DFT results

Compound & Space group & Case & Theory & Remark & Result \\
\hline
monoclinic HfO2 & P21/c & vacancy on O's site, threefold O site, charge +2, no free-carrier scattering, 1e20 defects/cm³, 300 K, relaxation-time approximation & HSE06 (partly with r2SCAN force constants) + T-matrix and Boltzmann transport & the same calculation in r2SCAN missed its lab check on dopants that give free carriers; the defect's scattering is probably a little low; the host's anharmonic force constants fit less well than usual; a lower structure may have been missed; this charge state may not be the stable one & frequency below which phonons carry 50% of the heat 2.1 THz; phonon mean free path (MFP) at which cumulative κ reaches 50% of the total 38 nm \\
clean W(110) & - & reaction HfCl4 → HfCl3* + Cl* at a full inhibitor layer of 2,2,6,6-tetramethyl-3,5-heptanedione (enol) (bound by Hthd → C11H19O2* + ½ H2; 1.3 per nm²), 1.48 nm² slab cell, gas phase at 10 Pa & transition-state theory on r2SCAN+rVV10 & not checked against measurements; from a constrained structure, not a true saddle; the top may be a constrained point on the way into the layer; with estimated vibrations & base-10 logarithm of the per-site net rate in s⁻¹ at 150 °C, assuming no competing reactions -3.6; base-10 logarithm of the per-site net rate in s⁻¹ at 250 °C, assuming no competing reactions -3.1; base-10 logarithm of the per-site net rate in s⁻¹ at 350 °C, assuming no competing reactions -2.9 \\
a-SiO$_{2}$ (4.1 OH/nm²) & - & SiH3(NSi2H6) adsorbed, 1.45 nm² supercell & transition-state theory on HSE06-D3(BJ)//r2SCAN+rVV10 & not checked against measurements; one patch of a glass that a learned potential made; the slab has a lower form & activation energy of non-dissociative desorption at 250 °C (Arrhenius) 0.80 eV; log10 of the rate constant for non-dissociative desorption in s⁻¹ at 150 °C 7.8; log10 of the rate constant for non-dissociative desorption in s⁻¹ at 250 °C 9.7; log10 of the rate constant for non-dissociative desorption in s⁻¹ at 350 °C 10.9; log10 of the rate constant for non-dissociative desorption in s⁻¹ at 450 °C 11.7 \\
amorphous InGaZnO$_{4}$ (a-InGaZnO$_{4}$) & - & O atom (bonded to 1 In and 2 Ga; to 1 In, 2 Ga and 1 Zn without the defect; 3.97 Å from the defect) at interstitial H (charge -1; as a hydroxyl; nearest metals Ga at 2.2 Å, Zn at 2.4 Å, Ga at 2.4 Å, In at 2.9 Å and Ga at 3.0 Å) & DFT (r2SCAN) & such values missed their lab check; a learned potential made the glass; metals trap two of the electrons, and in HSE06 such forms are almost never as stable as charge +1; includes a lasting rearrangement of the glass & ¹⁷O quadrupole coupling C_Q (eQV_zz/h) 5.23 MHz; quadrupolar asymmetry 0.52 \\
isolated neutral P–Ni diatomic system & - & pair energy minus the sum of the isolated-atom energies, lowest state found & scalar-relativistic Hartree-Fock & not checked against measurements & interaction energy at a separation of 1.8 Å 2.592 eV \\
*NH$_{3}$ → *NH$_{2}$ + *H on NbSi$_{2}$(10$\bar{1}$2) (Si-terminated) & - & - & RPBE//rev-vdW-DF2 & not checked against measurements & reaction energy with each species adsorbed separately -0.65 eV \\
breaking of the silicon-silicon bond in SiH$_{2}$(OH)-SiH$_{2}$SiH$_{3}$ (a molecular model of silicon) by HF under aqueous conditions & - & 3 additional explicit water molecules, 1 M etchant, associative mechanism & r2SCAN-D4/SMD//B3LYP-D4 & this method missed its lab check; the change with temperature is unreliable & decadic logarithm of the Eyring–Polanyi rate per bond in s⁻¹ at 80 °C with etchant at 1 mol dm⁻³ 0.8 \\
Zn at the Σ7 symmetric tilt GB with (321) boundary plane and [$\bar{1}$11] rotation axis in fcc Cu & - & ground-state solute position, one solute per 0.96 nm² of boundary & DFT (r2SCAN) & - & shortest Zn-Cu distance from the solute 2.49 Å; Bader charge of the Zn solute 0.31 e; zinc solute atomic volume from Voronoi analysis 13.5 Å³ \\